Simulation summary

[r2SCAN] Mg5ZnTe6 (space group P-31m), +2% uniaxial strain along [0001], other dimensions held (remark: without LO-TO splitting): highest Γ-point phonon frequency = 282 cm-1
[LDA] tetragonal hafnium(IV) oxide: theoretical bandgap = 4.56 eV; vs experiment: HfO2 (phase not stated): band gap = 5.9 eV
[rev-vdW-DF2] cubic C3NTi4 (space group Pm-3m): mean atomic volume = 9.9 Å³ per atom
[HSE06] L12-ordered CoNi3, +2.4% biaxial strain parallel to (001), zero out-of-plane strain (remark: doubtful: the cells may be in different spin or electronic states, so their differences needn't come from the stated change): electronic density of states near the Fermi level (within about 0.2 eV) = 0.315 states/eV per atom, spin polarisation in the vicinity of the Fermi level = -39.31 %, largest local magnetic moment (spin contribution) = 2.351 Bohr magnetons, strain-induced change in total energy = 60.93 meV atom⁻¹, average in-plane normal stress (+ tensile, − compressive) = 4.642 GPa; vs experiment: unstrained CoNi3 (Fm-3m): ordered moment = 1.9 μB (for Co, neutron diffraction)